Calculated properties

compound & system & theory & remark & result \\
\hline
dangling-bond center Ga2In≡As• with added Cl near the interface of Al₂O₃-capped In₀.₅Ga₀.₅As(110) & depth 1.0 Å in In₀.₅Ga₀.₅As, interface 2 = lower (110) In₀.₅Ga₀.₅As face meeting Al₂O₃ & TASK & one site in one model; one charge is only metastable; a lower structure may be missing; the passivant also bonds to other atoms; the passivant doesn't stay bonded at the defect; the defect moves or rebonds away from this site; a nearby site is lower; a lower state of another sort isn't counted; the same calculation in HSE06 missed its lab check & Fermi level position above the In₀.₅Ga₀.₅As VBM where the stable charge state changes between 0 and -1 0.86 eV \\
single indium vacancy near the interface of fully strained In₀.₅Ga₀.₅As on (001)-oriented InP & in In₀.₅Ga₀.₅As, 8.1 Å from interface 1, bonded to 4 As atoms & TASK & one site in one model; a metastable level in HSE06; the same calculation in HSE06 missed its lab check & Fermi level position above the In₀.₅Ga₀.₅As VBM where the stable charge state changes between -1 and -2 0.32 eV \\
single arsenic vacancy near the interface of fully strained In₀.₅Al₀.₅As on (001)-oriented In₀.₅Ga₀.₅As & 9.5 Å into In₀.₅Ga₀.₅As from interface no. 2, site having 2 Ga and 2 In atoms as bonding partners & r2SCAN meta-GGA & one site in one model; one charge is only metastable; not converged with the cell's size; the same calculation in HSE06 missed its lab check & Fermi level position above the In₀.₅Ga₀.₅As VBM where the stable charge state changes between +1 and -1 0.48 eV; Fermi level position above the In₀.₅Ga₀.₅As VBM where the stable charge state changes between 0 and -1 0.46 eV; Fermi level position above the In₀.₅Ga₀.₅As VBM where the stable charge state changes between -1 and -2 0.87 eV \\